Task: estimate the r2SCAN on HSE06 geometries result for a manganese-on-boron substitution in cubic BN (charge +1, spin 1/2, about D2d symmetry, nucleus: B with 4 N at 1.56 to 1.57 Å, 3.62 Å from the atom with the most spin, mean of 4 alike) (remark: in a test radical the isotropic part was over 25% off the all-electron value).
Answer: a_iso(¹¹B) 0.16 MHz and dipolar hyperfine coupling T of ¹¹B (A∥ = a_iso + 2T) 0.57 MHz

Task: estimate the B3LYP-D4/C-PCM result for the aqueous cleavage of the Ge-O bond of GeH2(GeH3)-OH (a cluster model of germanium) by OH⁻ (3 further explicit waters, etchant at 1 mol/L, associative path) (remark: this method missed its lab check).
Answer: Gibbs free energy at 25 °C of the upper point relative to the lower point (points taken from the ωB97M-V barrier) 44.8 kJ mol⁻¹

Q: What does PBEsol give for the band of the symmetric Si-Cl stretch of Cl bonded to Si (mixed with the Si-Cl stretch of Cl bonded to Hf and Si; one mode per cell) at the reacting site after the step SiCl4 → SiCl3* + Cl* on clean monoclinic HfO2(-111) surface (1.3 nm² per periodic cell) (remark: not checked against measurements; the product may have lower forms; rough, from few k-points)?
A: The IIR per cell (in-plane, x + y) is 220 km/mol.

Q: What does HISS give for a near-interface Ga vacancy, SiO2 on (1-100) GaN (4.3 Å inside the GaN layer from interface no. 2, 4-fold N coordination) (remark: one site in one model; a metastable level in HSE06; the defect moves or rebonds away from this site; the same calculation in HSE06 missed its lab check)?
A: The defect transition level (+1/0) above EV of GaN is 0.58 eV.

Q: What does DD-RSH-CAM give for boron at an interstitial site in InAl3P4 (space group P-43m) (ordered alloy) (remark: a lower state may be missing; a further charge may be stable; this method missed its lab check)?
A: The highest stable charge state is 3 e and the lower end of the stable charge-state range is -1 e.

Task: estimate the HSE06 on r2SCAN geometries result for interstitial Li at the core of the 90° Shockley partial dislocation with P core atoms in GaP (space group F-43m) (Burgers vector 1/6⟨112⟩, line along ⟨110⟩, glide plane (111), core structure: glide set, with the double-period reconstruction, one defect per 15.4 Å of line) (remark: the same calculation in r2SCAN missed its lab check in Si; includes the potential of a charged line, which depends on the cell).
Answer: defect–dislocation binding energy at midgap EF, q = -1 at the core and q = +1 in the bulk, positive for attraction 0.22 eV and dislocation binding energy of the defect with charge +1, positive if attractive -0.07 eV

Q: What does PBEsol on HSE06 geometries give for the complex formed by a silicon-on-aluminum substitution and a carbon-on-aluminum substitution in alpha-Al2O3 (charge +1, spin 1/2, about C3 symmetry, nucleus: Al with 6 O at 1.84 to 1.97 Å, 2.84 Å from the atom with the most spin, mean of 3 alike) (remark: the isotropic part lacks core polarization)?
A: The ²⁷Al isotropic hyperfine coupling constant is 3.01 MHz and the ²⁷Al dipolar hyperfine coupling b (A∥ = a_iso + 2b) is 0.96 MHz.

Task: estimate the r2SCAN+rVV10 result for the etch step (*O)3SiF + HF(g) + H2O(g) → (*O)2SiF2 + *OH + H2O(g) (HF breaking the Si-O back bond, with H2O as the proton's relay) on SiO2 (amorphous, free surface OH: 1.4 nm⁻²) (Si site, starting coordination 1 F (1.58 Å) + 3 O (1.63, 1.63, 1.65 Å), rupture of the 1.65 Å bond, lateral cell area 1.45 nm²) (remark: one patch of a glass that a learned potential made; one site of one small amorphous model; other bonds change too; the saddle covers only part of the step; the surface is metastable, as it has a lower form).
Answer: Si-F distance at the transition state (a bond that the reaction forms) 1.69 Å, O-H distance at the TS (shorter of the two bonds formed) 0.98 Å, O-H bond length at the saddle point, longer of two new bonds 1.22 Å, scissile F–H bond length in the transition structure 1.84 Å, scissile O–H bond length in the transition structure 1.23 Å and scissile Si–O bond length in the transition structure 1.90 Å